Calculated properties

Formula; Symmetry; System; Functional; Remark; Result; experiment
intermetallic Fe5Co3; Im-3m; -0.8% (001) biaxial strain; DFT (PBEsol); -; magnetic moment per atom 2.28 Bohr magnetons per atom; -
Pb3C2Ge; P3m1; +1.5% uniaxial strain along [0001]; DFT (PBEsol); -; cell volume per atom 22.4 Å^3/atom; -
intermetallic AgAl; P-6m2; +2.4% (0001) biaxial strain, out-of-plane dimension fixed; DFT (PBE); -; "near-Fermi-level density of states (DOS, window half-width ≈ 0.2 eV) 0.272 states/eV per atom; average electron speed at the Fermi level 9.903 10⁵ m/s; strain energy 11.84 meV/atom; ⟨σ∥⟩ (tension positive) 4.199 GPa"; -
SrRu2HfO6 (strontium ruthenium hafnium oxide); Fm-3m; -; DFT (PBEsol); -; cell volume per atom 11.6 Å^3/atom; -
Ge2Si3C3Sn2; R3m; -1% (0001) biaxial strain; DFT (PBEsol); -; "lattice parameter a 3.554 Å; lattice parameter c 44.87 Å; theoretical density 5.105 g cm⁻³; average nearest-neighbor distance ⟨dNN⟩ 2.091 Å; distance from tin to the closest atom in its first coordination shell 2.177 Å; maximum first-shell bond length around tin 2.182 Å"; -
Be3ZnO4 (beryllium zinc oxide); Amm2; -; SevenNet-0 (machine-learned potential); -; bulk modulus K 167 GPa; -
WCo7; Pmm2; on the lattice of FeCo7; DFT (PBE); -; "near-Fermi-level density of states (DOS, window half-width ≈ 0.2 eV) 1.073 states/eV per atom; spin polarisation near the Fermi level -28.91 %; largest atomic spin magnetic moment 1.569 Bohr magnetons"; -
ordered Ge0.5Si2.5N4; I-4; -; DFT (PBE); doubtful; orientationally averaged effective hole mass (harmonic average) 1.293 m_e; -
CdSnP2 (cadmium tin phosphide); P-4m2; under 2 GPa; DFT (PBE); -; calculated Eg 0.00 eV; CdSnP2 (I-42d) at ambient pressure: band gap = 1.14 eV
K2CrTa5O15; Cmmm; -; r2SCAN meta-GGA; -; magnetic moment per atom 0.13 Bohr magnetons per atom; -
HfNbTi2O8 (hafnium niobium titanium oxide); Cmm2; -; r²SCAN+D3(BJ)-ATM; doubtful; "near-Fermi-level density of states (DOS, window half-width ≈ 0.4 eV) 0.296 states/eV per atom; spin polarisation near the Fermi level 70.14 %"; -
PbSnF2Br2; P4mm; in the PbSnF2Cl2 lattice; DFT-LDA; -; CBM effective mass 0.37 m_e; -
Tl2AuCuO2 (thallium gold copper oxide); C2/m; -; PBE+U+D4; "doubtful: it relaxed to a cell whose proportions differ from the given one's by over 8%; without LO-TO splitting"; highest Γ-point phonon frequency 569 1/cm; -
BeHgZn6S8 (beryllium mercury zinc sulfide); P3m1; -; DFT (PBEsol); -; cell volume per atom 19.3 Å^3/atom; -
Al5BN6; P3m1; -; rev-vdW-DF2; -; orientationally averaged effective hole mass (harmonic average) 0.830 m_e; -
W2Mo2S7Se; Pm; -0.8% (001) biaxial strain; PET-OMAD-S+D3(BJ) (machine-learned potential); -; cell volume per atom 16.5 Å^3/atom; -
ordered MgS0.5Te0.5; R3m; -; HSE06@PBE; -; calculated minimum vertical band gap 2.177 eV; -
LaScB2O6; R-3; uniaxial strain ∥ [11-20]: +1.5%; r2SCAN meta-GGA; -; cell volume per atom 11.9 Å^3/atom; -
La2VOs2B2 (lanthanum vanadium osmium boride); C2/c; -; DFT (PBE); -; largest atomic spin magnetic moment 0.000 Bohr magnetons; -
CoCuAl2; Cmme; -1.5% biaxial strain in the (001) plane; DFT (PBEsol); -; cell volume per atom 11.9 Å^3/atom; -
ordered Hf0.25Ti0.75O2; C222; uniaxial strain ∥ [010]: -1.2%; DFT-LDA; doubtful; orientationally averaged effective hole mass (harmonic average) 2.158 m_e; -
LiAlCo4Se8 (lithium aluminum cobalt selenide); F-43m; -; DFT (PBEsol); doubtful: the gap is so narrow that the bands may be inverted; orientationally averaged effective hole mass (harmonic average) 1.900 m_e; -
Cd4SeTe3; Pm; -; r2SCAN meta-GGA; without LO-TO splitting; highest Γ-point phonon frequency 171 1/cm; -
NaGaSi2O6; C2/c; uniaxial strain ∥ [100]: +0.75%; DFT (PBE); -; "maximum first-shell bond length around sodium 2.449 Å; mean lateral strain ε_lat -0.155 %"; -